DFT results

HSE predicts that Rb3TlF6 (space group I4/mmm, no. 139) has a calculated minimum direct energy gap of 5.87 eV.